amorphous InGaZnO4 of low density (5.53 g/cm³), 24 Ga atoms, defect-free, quenched sample 6 | r2SCAN (remark: such values missed their lab check; a learned potential made the glass) | ⁷¹Ga C_Q magnitude averaged over all sites 16.4 MHz | magnitude of the ⁷¹Ga quadrupole coupling constant C_Q averaged over the 21 atoms with 4 O nearest neighbors 16.6 MHz | magnitude of the ⁷¹Ga quadrupole coupling constant C_Q averaged over the 3 atoms with 5 O nearest neighbors 15.1 MHz
amorphous In-Ga-Zn oxide (In:Ga:Zn = 4:2:3), 16 Ga atoms, defect-free, quenched sample 1 | HSE06 on r2SCAN geometries (remark: such values missed their lab check; a learned potential made the glass) | ⁷¹Ga C_Q magnitude averaged over all sites 14.4 MHz | magnitude of the ⁷¹Ga quadrupole coupling constant C_Q averaged over the 9 atoms with 4 O nearest neighbors 14.2 MHz | magnitude of the ⁷¹Ga quadrupole coupling constant C_Q averaged over the 7 atoms with 5 O nearest neighbors 14.8 MHz